{"formula": "Hg2MgZn3S6", "sg": "Cm", "xc": "r2SCAN", "mean electron mass [electron masses]": 0.16}
{"formula": "Ge3N2O3", "sg": "Cmcm", "xc": "HLE16", "mean electron mass [electron masses]": 0.24}
{"formula": "CsNa4H5", "sg": "C2/m", "xc": "LDA", "mean electron mass [electron masses]": 0.70}
{"formula": "Cu2CdSiS4", "sg": "I-42m", "xc": "PBEsol", "mean electron mass [electron masses]": 0.17}
{"formula": "AlPGeS", "sg": "P3m1", "xc": "LDA", "mean electron mass [electron masses]": 0.44}
{"formula": "Cs2KBr3", "sg": "P-3m1", "xc": "MS0", "mean electron mass [electron masses]": 0.41}
{"formula": "Rb2TiBr2Cl4", "sg": "I4/mmm", "xc": "PBEsol", "remark": "doubtful", "mean electron mass [electron masses]": 1.98}
{"formula": "SrCaB4C4", "sg": "I422", "xc": "SG4", "mean electron mass [electron masses]": 0.68}
{"formula": "NaAg2AlCl6", "sg": "R3", "xc": "r2SCAN+SOC", "mean electron mass [electron masses]": 0.37}
{"formula": "TiSiO4", "sg": "F-43m", "xc": "PBEsol", "mean electron mass [electron masses]": 3.57}
{"formula": "In4PAsSb2", "sg": "P-4m2", "xc": "HSE06", "remark": "doubtful: the gap is so narrow that the bands may be inverted", "mean electron mass [electron masses]": 0.02}
{"formula": "Ge4S3Te", "sg": "R3m", "xc": "mBJ", "mean electron mass [electron masses]": 0.78}
{"formula": "BaAlGaTe4", "sg": "P-42m", "xc": "PBEsol+D3(BJ)", "mean electron mass [electron masses]": 0.21}
{"formula": "CsAuO", "sg": "Cmcm", "xc": "r2SCAN", "mean electron mass [electron masses]": 0.93}
{"formula": "CsScS2", "sg": "P63/mmc", "xc": "PBEsol", "mean electron mass [electron masses]": 0.52}
{"formula": "RbMgH2F", "sg": "P4/mmm", "xc": "r2SCAN-L", "mean electron mass [electron masses]": 0.43}